First-principles data

Within TASK, ordered Cd₀.₅Zn₀.₅CuO₂ (space group Pmmm) is found to have a calculated band gap of 0.00 eV.
Within HSEsol, CoPtNi₂Si₅ (space group P3m1) is found to have a calculated band gap of 0.00 eV.